Calculated properties

We ran r2SCAN-D4//ωB97X-D3(BJ) on the gas-phase dissociative electron attachment e⁻ + HfCl2(OEt) → HfCl(OEt)⁻ + Cl (remark: not checked against measurements) and found that its thermochemical threshold energy at 0 K is 4.67 eV.

We ran r2SCAN-D4//ωB97X-D3(BJ) on the electron-induced fragmentation of a free Zn(OSiH3) molecule into a singly charged zinc cation, neutral SiH3O and 2 outgoing electrons (remark: not checked against measurements) and found that its thermochemical threshold energy at 0 K is 11.53 eV.

We ran CCSD(T)//ωB97X-D3(BJ) on dissociative electron attachment to gas-phase WSCl2 yielding WCl2⁻ + S (remark: not checked against measurements; a ground state's spin is unsure) and found that its thermochemical threshold energy at 0 K is 3.49 eV.

When the reaction SnHBr2(g) + e⁻ → SnBr2⁺(g) + H(g) + 2e⁻ is calculated with B2GP-PLYP-D3(BJ)//ωB97X-D3(BJ) (remark: not checked against measurements), the thermochemical threshold energy at 0 K is 10.43 eV.

We ran B2GP-PLYP-D3(BJ)//ωB97X-D3(BJ) on dissociative electron capture by gaseous GeH2(OH2) to give GeH(OH2) + H⁻ (remark: not checked against measurements) and found that its thermochemical threshold energy at 0 K is 2.41 eV.

We ran r2SCAN-D4//ωB97X-D3(BJ) on the IrCl2 + Cl⁺ + 2e⁻ channel in the electron ionization of gas-phase IrCl3 (remark: not checked against measurements) and found that its thermochemical threshold energy at 0 K is 15.76 eV.

We ran r2SCAN-D4//ωB97X-D3(BJ) on the gas-phase dissociative electron attachment e⁻ + nBuSH → CH3CH2CH2CHSH + H⁻ (parent molecule: 1-butanethiol) (remark: not checked against measurements) and found that its thermochemical threshold energy at 0 K is 3.04 eV.

When the Ga(AsH3) + Cl⁺ + 2e⁻ channel in the electron ionization of gas-phase GaCl(AsH3) is calculated with B2GP-PLYP-D3(BJ)//ωB97X-D3(BJ) (remark: not checked against measurements), the thermochemical threshold energy at 0 K is 17.58 eV.

We ran B2GP-PLYP-D3(BJ)//ωB97X-D3(BJ) on dissociative electron attachment to gas-phase MnOCl yielding MnO⁻ + Cl (remark: not checked against measurements; spin-contaminated) and found that its thermochemical threshold energy at 0 K is 2.40 eV.

When the gas-phase ion-pair formation e⁻ + SnF(NH2)3 → Sn(NH2)3⁺ + F⁻ + e⁻ is calculated with ωB97M-V//ωB97X-D3(BJ) (remark: not checked against measurements; a structure keeps a stray imaginary mode), the thermochemical threshold energy at 0 K is 8.25 eV.

We ran r2SCAN-D4//ωB97X-D3(BJ) on the gas-phase dissociative electron attachment e⁻ + Si(iPr)Cl2 → SiCl2 + iPr⁻ (remark: not checked against measurements) and found that its thermochemical threshold energy at 0 K is 2.22 eV.

When the gas-phase dissociative electron attachment e⁻ + dmap → (CH3)2NCH2CHO + CH3⁻ (parent molecule: 1-dimethylamino-2-propoxyl radical) is calculated with CCSD(T)//ωB97X-D3(BJ) (remark: not checked against measurements), the thermochemical threshold energy at 0 K is 0.30 eV.